{"formula": "Cu2Sb2SeSTe2", "sg": "P2/m, monoclinic", "xc": "MACE-MPA-0+D3(BJ) (machine-learned potential)", "energy of formation [eV per atom]": -0.12}